With LAK ΔSCF on r2SCAN geometries, we obtain for a Zn atom (with a share of the trapped electrons; neighbours O at 1.94 and 1.99 Å; nearest metal Zn at 2.38 Å; 1.77 Å from the defect) at an O vacancy (charge 0; the missing O was bonded to 4 Zn; nearest metals Zn at 1.8 Å, Zn at 1.8 Å, Zn at 1.9 Å, Zn at 3.0 Å and Ga at 3.3 Å) in amorphous Ga-Zn-O with Ga:Zn = 1:1 (remark: not checked against measurements; a learned potential made the glass) a XPS chemical shift ΔEb of the Zn 2p level relative to its mean in the defect-free film of 0.28 eV.